At the MACE-MPA-0+D3(BJ) (machine-learned potential) level, RbBaHgBi (F-43m) shows a Hill-averaged shear modulus GH of 13.45 GPa, a VRH Young's modulus of 34.40 GPa, a second-order elastic constant C11 of 40.02 GPa, a second-order elastic constant C12 of 18.91 GPa, a second-order elastic constant C44 of 15.81 GPa and a Hill-averaged Poisson ratio of 0.279.

According to PET-OMAD-S (machine-learned potential), BeZn2Hg2Te5 (Pm) has a Hill-averaged shear modulus GH of 17.90 GPa, a VRH Young's modulus of 47.60 GPa, a highest Γ-point phonon frequency of the simulation cell of 463.3 cm-1, an alloy formation enthalpy from the R3m parent compounds BeZn4Te5 and BeHg4Te5 of 6.635 meV atom⁻¹, a Hill-averaged Poisson ratio of 0.329 and a polycrystalline longitudinal sound velocity of 3.246 km/s.

At the PET-MAD-S 1.6 (machine-learned potential) level, Sr2Ir2Si5Ge (Amm2) shows a Hill-averaged shear modulus GH of 49.07 GPa, a VRH Young's modulus of 126.4 GPa, a highest Γ-point phonon frequency of the simulation cell of 388.3 cm-1, an alloy formation enthalpy from the I4mm parent compounds SrIrGe3 and SrIrSi3 of -9.658 meV atom⁻¹, a Hill-averaged Poisson ratio of 0.288 and a polycrystalline longitudinal sound velocity of 4.885 km/s.

According to PET-OMAD-S (machine-learned potential), Rb2K2BeAs2 (R-3m) has a Hill-averaged shear modulus GH of 5.49 GPa, a VRH Young's modulus of 14.72 GPa, a second-order elastic constant C11 of 26.17 GPa, a second-order elastic constant C12 of 10.32 GPa, a second-order elastic constant C13 of 7.57 GPa and a second-order elastic constant C33 of 36.58 GPa.

At the SevenNet-l3i5 (machine-learned potential) level, Y2ScTi3Pt3 (Amm2) shows a Hill-averaged shear modulus GH of 21.41 GPa, a VRH Young's modulus of 60.32 GPa, a highest Γ-point phonon frequency of the simulation cell of 235.4 cm-1, an alloy formation enthalpy from the P-62m parent compounds ScTiPt and YTiPt of 1.472 meV atom⁻¹, a Hill-averaged Poisson ratio of 0.408 and a polycrystalline longitudinal sound velocity of 3.986 km/s.

According to PET-OMat-S (machine-learned potential), TaNb2Si6 (C222) has a Hill-averaged shear modulus GH of 126.3 GPa, a VRH Young's modulus of 305.4 GPa, a Hill-averaged Poisson ratio of 0.209, a polycrystalline longitudinal sound velocity of 7.166 km/s, a vt (polycrystal) of 4.345 km/s and a Debye temperature ΘD from the average sound velocity of 582.7 K.

According to MACE-MPA-0 (machine-learned potential), ScNi8P2 (C2/m) has a Hill-averaged shear modulus GH of 69.22 GPa, a VRH Young's modulus of 183.7 GPa, a Hill-averaged Poisson ratio of 0.327, a polycrystalline longitudinal sound velocity of 6.062 km/s, a vt (polycrystal) of 3.076 km/s and a Debye temperature ΘD from the average sound velocity of 449.7 K.

At the MACE-MPA-0 (machine-learned potential) level, FeNi6 (I4/mmm) shows a Hill-averaged shear modulus GH of 92.18 GPa, a VRH Young's modulus of 240.4 GPa, a second-order elastic constant C11 of 351.6 GPa, a second-order elastic constant C12 of 88.91 GPa, a second-order elastic constant C13 of 168.1 GPa and a second-order elastic constant C33 of 285.0 GPa.

At the MACE-MPA-0 (machine-learned potential) level, Ti3Ir2CoInGaAl (Pm) shows a Hill-averaged shear modulus GH of 60.73 GPa, a VRH Young's modulus of 160.3 GPa, a highest Γ-point phonon frequency of the simulation cell of 315.6 cm-1, an alloy formation enthalpy from the Amm2 parent compounds Ti3Ir2CoGa2Al and Ti3Ir2CoIn2Al of 0.869 meV atom⁻¹, a Hill-averaged Poisson ratio of 0.320 and a polycrystalline longitudinal sound velocity of 4.896 km/s.

At the PET-OMat-S (machine-learned potential) level, NiCu8 (I4/mmm) shows a Hill-averaged shear modulus GH of 54.37 GPa, a VRH Young's modulus of 145.6 GPa, a second-order elastic constant C11 of 243.9 GPa, a second-order elastic constant C12 of 77.05 GPa, a second-order elastic constant C13 of 131.5 GPa and a second-order elastic constant C33 of 188.8 GPa.

At the PET-OMAD-S (machine-learned potential) level, ZrTaAu8 (Cmmm) shows a Hill-averaged shear modulus GH of 29.01 GPa, a VRH Young's modulus of 82.08 GPa, a highest Γ-point phonon frequency of the simulation cell of 206.3 cm-1, a Hill-averaged Poisson ratio of 0.415, a polycrystalline longitudinal sound velocity of 3.358 km/s and a vt (polycrystal) of 1.281 km/s.

At the DFT-HSE06 level, CdSiPAs (I2_12_12_1) shows a Hill-averaged shear modulus GH of 39.36 GPa, a VRH Young's modulus of 100.8 GPa, a Hill-averaged Poisson ratio of 0.280, a polycrystalline longitudinal sound velocity of 5.322 km/s, a vt (polycrystal) of 2.943 km/s and a Debye temperature ΘD from the average sound velocity of 345.8 K.

At the PET-OMAD-S (machine-learned potential) level, Y8PtP3Te4 (R-3m) shows a Hill-averaged shear modulus GH of 40.97 GPa, a VRH Young's modulus of 103.5 GPa, a second-order elastic constant C11 of 124.8 GPa, a second-order elastic constant C12 of 37.91 GPa, a second-order elastic constant C13 of 54.42 GPa and a second-order elastic constant C33 of 113.8 GPa.

At the MACE-MPA-0 (machine-learned potential) level, In2ScAg2Pd (I4/mmm) (remark: doubtful: it relaxed to a cell whose proportions differ from the given one's by over 8%) shows a Hill-averaged shear modulus GH of 18.64 GPa, a VRH Young's modulus of 51.10 GPa, a highest Γ-point phonon frequency of the simulation cell of 204.8 cm-1, an alloy formation enthalpy from the P4/mmm parent compounds In2ScPd3 and In2ScAg3 of -6.479 meV atom⁻¹, a Hill-averaged Poisson ratio of 0.371 and a polycrystalline longitudinal sound velocity of 3.288 km/s.

At the DFT-PBEsol level, CaRh3Ge2 (P6/mmm) shows a Hill-averaged shear modulus GH of 83.76 GPa, a VRH Young's modulus of 212.9 GPa, a second-order elastic constant C11 of 239.3 GPa, a second-order elastic constant C12 of 75.77 GPa, a second-order elastic constant C13 of 117.0 GPa and a second-order elastic constant C33 of 329.6 GPa.

According to PET-MAD-S 1.6 (machine-learned potential), MgZnCd3STe4 (Cc) has a Hill-averaged shear modulus GH of 15.53 GPa, a VRH Young's modulus of 41.50 GPa, a highest Γ-point phonon frequency of the simulation cell of 326.4 cm-1, an alloy formation enthalpy from the Imm2 parent compounds Mg2Cd3STe4 and Zn2Cd3STe4 of 0.791 meV atom⁻¹, a Hill-averaged Poisson ratio of 0.336 and a polycrystalline longitudinal sound velocity of 3.486 km/s.

At the PET-OMat-S (machine-learned potential) level, Co9B2CSn3 (P-3m1) shows a Hill-averaged shear modulus GH of 73.63 GPa, a VRH Young's modulus of 196.1 GPa, a highest Γ-point phonon frequency of the simulation cell of 695.0 cm-1, an alloy formation enthalpy from the Pm-3m parent compounds Co3BSn and Co3CSn of -8.358 meV atom⁻¹, a Hill-averaged Poisson ratio of 0.331 and a polycrystalline longitudinal sound velocity of 5.738 km/s.

According to PET-MAD-S 1.6 (machine-learned potential), Fr3CsH4O4 (P1) has a Hill-averaged shear modulus GH of 13.50 GPa, a VRH Young's modulus of 33.31 GPa, a highest Γ-point phonon frequency of the simulation cell of 3482 cm-1, an alloy formation enthalpy from the Cmc21 parent compounds FrHO and CsHO of 3.905 meV atom⁻¹, a Hill-averaged Poisson ratio of 0.234 and a polycrystalline longitudinal sound velocity of 2.504 km/s.

At the PET-OMAD-S (machine-learned potential) level, Sc3C (Immm) shows a Hill-averaged shear modulus GH of 45.66 GPa, a VRH Young's modulus of 112.3 GPa, a Hill-averaged Poisson ratio of 0.229, a polycrystalline longitudinal sound velocity of 6.363 km/s, a vt (polycrystal) of 3.771 km/s and a Debye temperature ΘD from the average sound velocity of 466.1 K.

At the MACE-MPA-0 (machine-learned potential) level, Nb8Mo6FeNi (Fmmm) shows a Hill-averaged shear modulus GH of 76.17 GPa, a VRH Young's modulus of 205.7 GPa, a highest Γ-point phonon frequency of the simulation cell of 243.9 cm-1, an alloy formation enthalpy from the Pmmm parent compounds Nb4Mo3Fe and Nb4Mo3Ni of -1.052 meV atom⁻¹, a Hill-averaged Poisson ratio of 0.350 and a polycrystalline longitudinal sound velocity of 6.045 km/s.

At the DFT-PBEsol level, Cu2GeS2Te (Imm2) shows a Hill-averaged shear modulus GH of 31.56 GPa, a VRH Young's modulus of 83.02 GPa, a Hill-averaged Poisson ratio of 0.315, a polycrystalline longitudinal sound velocity of 4.689 km/s, a vt (polycrystal) of 2.435 km/s and a Debye temperature ΘD from the average sound velocity of 297.2 K.

According to DFT-PBEsol, FrYS2 (R-3m) has a Hill-averaged shear modulus GH of 27.28 GPa, a VRH Young's modulus of 68.25 GPa, a second-order elastic constant C11 of 82.78 GPa, a second-order elastic constant C12 of 23.40 GPa, a second-order elastic constant C13 of 26.30 GPa and a second-order elastic constant C33 of 94.07 GPa.

According to MACE-MPA-0 (machine-learned potential), TaVMo (P4/nmm) has a Hill-averaged shear modulus GH of 49.02 GPa, a VRH Young's modulus of 137.5 GPa, a second-order elastic constant C11 of 399.2 GPa, a second-order elastic constant C12 of 141.4 GPa, a second-order elastic constant C13 of 157.4 GPa and a second-order elastic constant C33 of 417.2 GPa.

At the PET-MAD-S 1.6 (machine-learned potential) level, Au3CuIn2Sn6 (P-3m1) shows a Hill-averaged shear modulus GH of 12.67 GPa, a VRH Young's modulus of 35.53 GPa, a second-order elastic constant C11 of 84.35 GPa, a second-order elastic constant C12 of 53.73 GPa, a second-order elastic constant C13 of 51.22 GPa and a second-order elastic constant C33 of 68.42 GPa.

At the MACE-MPA-0 (machine-learned potential) level, In5GaSb6 (C2) shows a Hill-averaged shear modulus GH of 18.80 GPa, a VRH Young's modulus of 49.11 GPa, a Hill-averaged Poisson ratio of 0.306, a Vickers hardness (empirical model) of 2.838 GPa, a polycrystalline longitudinal sound velocity of 3.518 km/s and a vt (polycrystal) of 1.859 km/s.

According to SevenNet-l3i5 (machine-learned potential), Cs2PbSn2Te4 (C2/m) has a Hill-averaged shear modulus GH of 6.51 GPa, a VRH Young's modulus of 17.20 GPa, a Hill-averaged Poisson ratio of 0.322, a polycrystalline longitudinal sound velocity of 2.147 km/s, a vt (polycrystal) of 1.101 km/s and a Debye temperature ΘD from the average sound velocity of 105.7 K.

According to PET-MAD-S 1.6 (machine-learned potential), Au4Ag (I4/m) has a Hill-averaged shear modulus GH of 23.94 GPa, a VRH Young's modulus of 67.18 GPa, a second-order elastic constant C11 of 143.9 GPa, a second-order elastic constant C12 of 100.4 GPa, a second-order elastic constant C13 of 103.7 GPa and a second-order elastic constant C33 of 136.8 GPa.

According to PET-OMat-S (machine-learned potential), CoPt5 (P-62m) has a Hill-averaged shear modulus GH of 53.66 GPa, a VRH Young's modulus of 149.3 GPa, a second-order elastic constant C11 of 322.1 GPa, a second-order elastic constant C12 of 190.5 GPa, a second-order elastic constant C13 of 173.7 GPa and a second-order elastic constant C33 of 330.9 GPa.

According to DFT-r2SCAN, irarsite (IrAsS) (P2_13) has a Hill-averaged shear modulus GH of 123.0 GPa, a VRH Young's modulus of 301.2 GPa, a second-order elastic constant C11 of 400.8 GPa, a second-order elastic constant C12 of 72.49 GPa, a second-order elastic constant C44 of 101.3 GPa and a Hill-averaged Poisson ratio of 0.224.

At the PET-OMAD-S (machine-learned potential) level, Pb3ZnSSe3 (Amm2) shows a Hill-averaged shear modulus GH of 15.00 GPa, a VRH Young's modulus of 39.71 GPa, a highest Γ-point phonon frequency of the simulation cell of 232.1 cm-1, a Hill-averaged Poisson ratio of 0.324, a polycrystalline longitudinal sound velocity of 2.795 km/s and a vt (polycrystal) of 1.427 km/s.

At the SevenNet-0 (machine-learned potential) level, Cu2SnP2 (P-3m1) shows a Hill-averaged shear modulus GH of 29.67 GPa, a VRH Young's modulus of 81.60 GPa, a second-order elastic constant C11 of 149.6 GPa, a second-order elastic constant C12 of 88.32 GPa, a second-order elastic constant C13 of 84.20 GPa and a second-order elastic constant C33 of 166.5 GPa.

According to DFT-r2SCAN, BaSrCa4P2Sb2 (I4mm) has a Hill-averaged shear modulus GH of 12.02 GPa, a VRH Young's modulus of 31.54 GPa, an alloy formation enthalpy from the P4mm parent compounds BaCa2PSb and SrCa2PSb of 4.753 meV atom⁻¹, a Hill-averaged Poisson ratio of 0.312, a polycrystalline longitudinal sound velocity of 3.761 km/s and a vt (polycrystal) of 1.966 km/s.